HSE06 predicts that cubic ordered Ge0.125Si0.875 (P-43m) ((001) biaxial strain, ε = -1.2%) has a calculated smallest direct gap of 1.037 eV. LAK predicts that tetragonal Sr2TiMnO6 (P4/mmm) (+2% strain along the [100] axis, no transverse cell relaxation) (remark: not the ground state) has a magnetic moment of 0.30 μB/atom.